According to DFT (r2SCAN), Ac2SeSF2 [P-3m1] has a cell volume per atom of 22.4 Å³/atom.

At the DFT (r2SCAN) level, Sr3MgPt8 [R3m] shows a cell volume per atom of 19.2 Å³/atom.

According to r2SCAN+rVV10, C11H18N2O2 [P-1, triclinic] has a cell volume per atom of 7.9 Å³/atom.

According to DFT (r2SCAN), Sr2MnNi3As4 [P-4m2] has a cell volume per atom of 17.9 Å³/atom.

At the DFT (r2SCAN) level, Cu2Au8Zn3 [Cmmm] shows a cell volume per atom of 17.3 Å³/atom.

According to r2SCAN+U, chromium antimonate [I-4m2, tetragonal] has a cell volume per atom of 12.1 Å³/atom.

According to r2SCAN+rVV10, TlLaCdBr6 [P-31c, trigonal] has a cell volume per atom of 36.1 Å³/atom.

According to DFT (r2SCAN), Ca2MgIn9 [P4/mmm, tetragonal] has a cell volume per atom of 25.2 Å³/atom.